First-principles data

formula	space group	case	method	result
I1 La1 Pt1	P-3m1	-	rVV10	volume 33 A^3/atom
Co3CuS8	R-3	Ir substituting for Co, 1 in 6	PBEsol+DMFT	largest screened d-shell local moment in the paramagnetic phase 0.696 μ_B; max. instantaneous d moment 1.483 μ_B
Cd1 O7 V2 Zn1	C2	-	SCAN	CBM effective mass 1.98 m_e
Be3 Te4 Zn1	P-43m	Sb$_\text{Te}$, 1 of 32 replaced	PBEsol+D3(BJ)	calculated maximum bandgap in the neighbourhood of the Fermi energy 1.632 eV; calculated HOMO-LUMO energy gap ΔE$_{HL}$ 0.000 eV
Au1 Ti2 V1	P4/mmm	-	r2SCAN+rVV10	mean density of states in a window of roughly ±0.4 eV centred on E$_F$ 1.091 states/eV per atom
MgCdZn2O4	P2/m	neutral Cd-on-Mg antisite, 32-atom cell	DFT-r2SCAN	calculated maximum bandgap in the neighbourhood of the Fermi energy 1.105 eV; calculated HOMO-LUMO energy gap ΔE$_{HL}$ 1.105 eV
Ti3Sb	I4/mmm	Pb substituting for Sb, 1 in 9	PBEsol+DMFT	largest screened d-shell local moment in the paramagnetic phase 0.587 μ_B; max. instantaneous d moment 1.740 μ_B
ordered Sn$_{0.25}$Ge$_{0.75}$	I-42d	neutral V$_\text{Ge}$ (next to 2 Ge and 2 Sn), simulation box of 32 atoms	DFT-PBEsol	mean density of states in a window of roughly ±0.4 eV centred on E$_F$ 0.230 states/eV per atom
thallium trichlorostannate (TlSnCl$_3$)	R-3	-	DFT-HSE06	calculated maximum bandgap in the neighbourhood of the Fermi energy 4.086 eV; calculated HOMO-LUMO energy gap ΔE$_{HL}$ 4.086 eV
Ca1 Co1 H6 Li1	-	film, in (110) orientation,, thickness t ≈ 9 Å	DFT-PBEsol	CBM depth below vacuum 3.0 eV
Cu1 Hf4 Zn3	P4/mmm	-	DFT-r2SCAN	mean density of states in a window of roughly ±0.4 eV centred on E$_F$ 0.684 states/eV per atom
Ba2 F1 N1	R-3m	-	HSE03	calculated E$_{gap}$ 1.7 eV